We ran PBEsol on HSE06 geometries on the (Fᵢ + Zn_Si) complex in diamond cubic Si (charge +1, spin 1, about Cs symmetry, nucleus: Zn with 1 F at 2.09 Å and 3 Si at 2.42 to 2.44 Å, part of the defect, 2.44 Å from the atom with the most spin) (remark: the ground state is unsure; not fully relaxed; sensitive to the k-mesh) and found that its ⁶⁷Zn electric quadrupole coupling e²qQ/h is 31.8 MHz and its spin density integrated over the atom's Voronoi cell is 0.155 electrons. When beta-Bi₂Pd (r2SCAN structure) is calculated with r2SCAN meta-GGA (remark: without dispersion, so weakly bound layers or chains may lie too far apart; the lattice has imaginary phonons at 295 K in one or more functionals), the a-axis ρ₀λ figure of merit in the constant-mean-free-path approximation is 11.6 ×10⁻¹⁶ Ω m², the c-axis ρ₀λ figure of merit in the constant-mean-free-path approximation is 14.9 ×10⁻¹⁶ Ω m² and the product of bulk resistivity and electron mean free path ρ0λ (constant λ, conductivity averaged over directions) is 12.5 ×10⁻¹⁶ Ω m².